CsTa14Nb4W4As4 (#123); r²SCAN; shear modulus 40 GPa; Young's modulus 106 GPa
ScCu4Ag (#216); r²SCAN; density 8.13 g/cm³; energy above competing phases -44 meV/atom; cohesive energy 3.95 eV/atom; states at Fermi level 0.59 per eV per atom
ordered In0.5Al0.5P (#26); r²SCAN; density 3.68 g/cm³; cohesive energy 3.74 eV/atom
Rb8WMo8Sb6TeO48 (#5); r²SCAN; energy of formation -2.0 eV/atom
Ba4Bi2O (I4mm); r²SCAN; net moment 0.0 μB/atom
GdHf6NbO16 (#1); r²SCAN (remark: the magnetic order is undecided); net moment 0.3 μB/atom
K28H26O (#8); r²SCAN+rVV10; density 1.51 g/cm³; energy above competing phases 14 meV/atom; cohesive energy 1.97 eV/atom
CrB6O12 (#148), (4-3-11)-oriented surface; r²SCAN+rVV10; semilocal ionisation energy 7.94 eV; semilocal electron affinity 6.71 eV
silver indium diphosphate (#14); r²SCAN; shear modulus 34 GPa; Young's modulus 89 GPa
Rb2BeSiO4 (#216), (3 3 1)-oriented surface; r²SCAN; surface energy 0.5 J/m2
NbAu2 (P6/mmm); BEEF-vdW; density 15.05 g/cm³; energy above competing phases 25 meV/atom; states at Fermi level 0.31 per eV per atom
thortveitite-type zinc pyrovanadate, (0 2 1)-oriented surface; r²SCAN; surface energy 0.6 J/m2